{"compound": "amorphous mixed oxide of indium, gallium and zinc in the atomic proportions 2:3:1", "system": "O atom (bonded to 3 In and 1 Ga at 1.98 to 2.29 Å), defect-free, quenched sample 4", "method": "r2SCAN", "remark": "such values missed their lab check; a learned potential made the glass", "oxygen-17 quadrupolar coupling C_Q [MHz]": -0.77, "η (EFG)": 0.77}
{"compound": "amorphous gallium-zinc oxide (1:5 Ga:Zn)", "system": "O atom (bonded to 3 Zn; to 1 Ga and 3 Zn without the defect; 3.71 Å from the defect) at interstitial H (charge +1; as a hydroxyl; nearest metals Zn at 2.6 Å, Zn at 2.6 Å, Zn at 2.7 Å, Zn at 3.1 Å and Ga at 3.4 Å)", "method": "LAK on r²SCAN geometries", "remark": "such values missed their lab check; a learned potential made the glass; includes a lasting rearrangement of the glass", "oxygen-17 quadrupolar coupling C_Q [MHz]": 4.55}
{"compound": "amorphous mixed oxide of indium, gallium and zinc in the atomic proportions 3:1:1", "system": "O atom (bonded to 4 In at 2.10 to 2.29 Å), defect-free, quenched sample 6", "method": "r2SCAN", "remark": "such values missed their lab check; a learned potential made the glass", "oxygen-17 quadrupolar coupling C_Q [MHz]": 2.27, "η (EFG)": 0.24}
{"compound": "amorphous indium-gallium oxide (1:1 In:Ga)", "system": "O atom (bonded to 2 In and 1 Ga; 2.88 Å from the defect) at an O vacancy (charge 0; the missing O was bonded to 1 In and 2 Ga; nearest metals Ga at 1.4 Å, In at 1.9 Å, Ga at 2.2 Å, In at 3.6 Å and Ga at 3.7 Å)", "method": "r2SCAN", "remark": "such values missed their lab check; a learned potential made the glass", "oxygen-17 quadrupolar coupling C_Q [MHz]": 5.69, "η (EFG)": 0.20}
{"compound": "amorphous In-Ga-Zn oxide (In:Ga:Zn = 1:2:1)", "system": "O atom (bonded to 1 In and 2 Ga; 2.73 Å from the defect) at interstitial H (charge -1; as H on metal; nearest metals Zn at 1.6 Å, Ga at 1.8 Å, Ga at 2.6 Å, Ga at 3.2 Å and In at 3.2 Å)", "method": "r2SCAN", "remark": "such values missed their lab check; a learned potential made the glass; usually not the lowest form at this charge; includes a lasting rearrangement of the glass", "oxygen-17 quadrupolar coupling C_Q [MHz]": 4.70, "η (EFG)": 0.34}
{"compound": "amorphous In-Zn oxide (In:Zn = 1:3)", "system": "O atom (bonded to 2 In and 2 Zn; 3.23 Å from the defect) at an O vacancy holding one H (charge -1; as H on metal; the missing O was bonded to 1 In and 3 Zn; nearest metals Zn at 1.9 Å, Zn at 2.1 Å, Zn at 2.1 Å, In at 2.2 Å and Zn at 3.1 Å)", "method": "HSE06 on r²SCAN geometries", "remark": "such values missed their lab check; a learned potential made the glass; it may ionize in a larger cell; metals trap two of the electrons, and in HSE06 such forms are almost never as stable as charge +1", "oxygen-17 quadrupolar coupling C_Q [MHz]": -1.76}
{"compound": "amorphous indium-zinc oxide (5:1 In:Zn)", "system": "O atom (of a hydroxyl; neighbours In at 2.22 Å (which has 5 O), In at 2.26 Å (5 O), In at 2.27 Å (6 O); H at 1.002 Å; 1.0 Å from the defect) at interstitial H (charge +1; as a hydroxyl; nearest metals In at 2.5 Å, In at 2.6 Å, In at 2.7 Å, In at 2.8 Å and Zn at 2.9 Å)", "method": "r2SCAN", "remark": "such values missed their lab check; a learned potential made the glass", "oxygen-17 quadrupolar coupling C_Q [MHz]": -4.12, "η (EFG)": 0.70}
{"compound": "amorphous gallium-zinc oxide (2:1 Ga:Zn)", "system": "O atom (bonded to 2 Ga and 1 Zn; 3.62 Å from the defect) at interstitial H (charge +1; as a hydroxyl; nearest metals Ga at 2.4 Å, Zn at 2.5 Å, Ga at 2.6 Å, Ga at 3.0 Å and Ga at 3.1 Å)", "method": "r2SCAN", "remark": "such values missed their lab check; a learned potential made the glass", "oxygen-17 quadrupolar coupling C_Q [MHz]": 4.10, "η (EFG)": 0.16}